tetragonal PtFe2Ru (P4/mmm, no. 123)
functional: AM05
net magnetization: 0.0 Bohr magnetons per atom